Compound, Case, Method, Remark, Thermochemical threshold energy at 0 K [eV]
gas-phase dissociative electron attachment e⁻ + LaMe2(OH) → LaMe(OH) + CH3⁻, -, CCSD(T)//ωB97X-D3(BJ), not checked against measurements, 2.53
gas-phase dissociative electron attachment e⁻ + RhCp(CO)(NCMe) → Rh(CO)(NCMe) + Cp⁻, NCMe: acetonitrile, PBE0-D3(BJ)//ωB97X-D3(BJ), not checked against measurements, 1.23
gas-phase dissociative ionization e⁻ + TiCpBr → TiCp⁺ + Br + 2 e⁻, -, r2SCAN-D4//ωB97X-D3(BJ), not checked against measurements, 10.45
gas-phase dissociative electron attachment e⁻ + Ge(iPr)Cl3 → Ge(iPr)Cl2⁻ + Cl, -, ωB97M-V//ωB97X-D3(BJ), not checked against measurements, 1.12
gas-phase dissociative ionization e⁻ + ZnEt2 → ZnEt + C2H5⁺ + 2 e⁻, -, PBE0-D3(BJ)//ωB97X-D3(BJ), not checked against measurements, 10.82
free-electron attachment to vapor-phase NClBr releasing one chlorine atom and leaving NBr⁻ as a loosely bound adduct of its fragments, -, ωB97M-V//ωB97X-D3(BJ), not checked against measurements, 0.84
the gas-phase dissociative ionization e⁻ + Ni(PMe3) → Ni⁺ + PMe3 + 2 e⁻, -, ωB97M-V//ωB97X-D3(BJ), "not checked against measurements; unsure, as CCSD(T) disagrees; a ground state's spin is unsure", 8.59
CoH₂ + O⁺ + 2e⁻ channel in the electron ionization of gas-phase Co(O)H₂, -, CCSD(T)//ωB97X-D3(BJ), "not checked against measurements; a large triples correction; spin-contaminated; a species has a lower, rearranged form; the neutral has a lower form", 16.84
SeBr₃⁻ formation by electron attachment to gas-phase SeBr₄ with loss of a neutral bromine atom, -, CCSD(T)//ωB97X-D3(BJ), not checked against measurements, -2.77
the gas-phase dissociative ionization e⁻ + SbH2(OMe) → SbH(OMe) + H⁺ + 2 e⁻, -, r2SCAN-D4//ωB97X-D3(BJ), not checked against measurements, 16.26
gas-phase dissociative electron attachment e⁻ + SnEt2 → SnEt⁻ + C2H5, -, r2SCAN-D4//ωB97X-D3(BJ), not checked against measurements, 0.83
gas-phase dissociative ionization e⁻ + Zn(Me-amd) → Zn + Me-amd⁺ (rearranged) + 2 e⁻, "Me-amd: N,N'-dimethylacetamidinato", PBE0-D3(BJ)//ωB97X-D3(BJ), not checked against measurements, 9.36
gas-phase dissociative electron attachment e⁻ + BMeI → BMe + I⁻, -, r2SCAN-D4//ωB97X-D3(BJ), not checked against measurements, -0.08
gas-phase dissociative ionization e⁻ + InMe3(PMe3) → InMe2(PMe3) + CH3⁺ + 2 e⁻, -, r2SCAN-D4//ωB97X-D3(BJ), not checked against measurements, 12.65
the gas-phase dissociative electron attachment e⁻ + SiCl4(PMe3) → SiCl3(PMe3) + Cl⁻, -, ωB97M-V//ωB97X-D3(BJ), not checked against measurements, 0.65
gas-phase ion-pair formation e⁻ + RhMe(CO)4 → RhMe(CO)3⁻ + CO⁺ + e⁻, -, PBE0-D3(BJ)//ωB97X-D3(BJ), not checked against measurements, 13.52
reaction Sc(OH)(g) + e⁻ → Sc⁺(g) + OH⁻(g) + e⁻, -, CCSD(T)//ωB97X-D3(BJ), not checked against measurements, 9.89
gas-phase ion-pair formation e⁻ + HfCp(OH)3 → Hf(OH)3⁺ + Cp⁻ + e⁻, -, ωB97M-V//ωB97X-D3(BJ), not checked against measurements, 8.78
gas-phase dissociative electron attachment e⁻ + SiMe3(NC4H8) → SiMe3⁻ + NC4H8, ligand: pyrrolidino, CCSD(T)//ωB97X-D3(BJ), not checked against measurements, 3.20
the gas-phase dissociative ionization e⁻ + GaCl2(NHtBu) → GaCl2⁺ + NHtBu + 2 e⁻, -, r2SCAN-D4//ωB97X-D3(BJ), not checked against measurements, 11.48
ion-pair production in the gas phase (e + ZrCl₂I → ZrClI⁺ + Cl⁻ + e), -, B2GP-PLYP-D3(BJ)//ωB97X-D3(BJ), not checked against measurements, 8.82
GeH(GeH₃)⁻ formation by electron attachment to gas-phase GeH₂(GeH₃) with loss of a neutral hydrogen atom, -, r2SCAN-D4//ωB97X-D3(BJ), not checked against measurements, 0.84
ion-pair production in the gas phase (e + AlCl₂(SH) → AlCl(SH)⁺ + Cl⁻ + e), -, PBE0-D3(BJ)//ωB97X-D3(BJ), not checked against measurements, 8.90
the gas-phase ion-pair formation e⁻ + TiCl(OH)3 → TiCl(OH)2⁺ + OH⁻ + e⁻, -, r2SCAN-D4//ωB97X-D3(BJ), not checked against measurements, 10.71